Computed values

Q: What does r2SCAN+rVV10 give for I6PaRb [No. 12]?
A: The heat of formation is -1.22 eV per atom.

Task: estimate the DFT-r2SCAN result for the (0 0 1) surface plane of Al2Au3Sr [No. 62] (top layer Au, then Au and 2 Al).
Answer: surface energy per unit area 1.05 J m⁻²